Calculated properties

formula  symmetry  method  remark  energy of mixing ΔE_mix (reference states: FeIr4 and FeRh4, both in space group I4/m) [meV per atom]
FeIr2Rh2  Cm  LDA  not the ground state; doubtful: it includes the strain energy of another functional's geometry  -17.83
RhIr3Fe  Cm, no. 8  LDA  not the ground state; doubtful: it includes the strain energy of another functional's geometry  -13.70